First-principles data

## tetragonal MoNb2Ru3 (#123)
DFT-PBEsol results
remark: without LO-TO splitting
highest phonon wavenumber at q = 0 (without LO–TO splitting): 208 cm-1

## tetragonal Ba3Sc2O7 (#139)
DFT-r2SCAN results
unit cell dimension a: 4.172 Å
length of lattice vector c: 21.66 Å
calculated density: 5.406 g/cm3
mean nearest-neighbor separation: 2.257 Å